DFT results

an O vacancy near the interface of amorphous HfO2 on monolayer WSe2, 2.5 Å into the amorphous HfO2 from interface 1, at a site bonded to 3 Hf / HSE06+D3(BJ) (remark: one site in one model; a metastable level; this method missed its lab check; includes rebonding) / vertical 0 → +1 transition level above the valence band maximum of monolayer WSe2 0.54 eV / E_relax after vertical transition (0 → +1) 1.01 eV / configuration-coordinate difference ΔQ between the +1 and 0 charge states 6.8 amu^½ Å